{"formula": "ordered GaSb0.125As0.875", "sg": "#25", "xc": "r2SCAN meta-GGA", "density [g/cm³]": 5.32, "energy above competing phases [meV/atom]": 12, "cohesive energy [eV/atom]": 3.24}
{"formula": "KSc3Zr2S6", "sg": "#166", "xc": "r2SCAN meta-GGA", "density [g/cm³]": 3.93, "cohesive energy [eV/atom]": 5.43, "states at Fermi level [per eV per atom]": 0.597}
{"formula": "V2WCr2As4", "sg": "#12", "xc": "DFT (PBEsol)", "net moment [μB per atom]": 0.00}
{"formula": "Th2CTe", "sg": "#166", "xc": "r2SCAN meta-GGA", "net moment [μB per atom]": 0.00}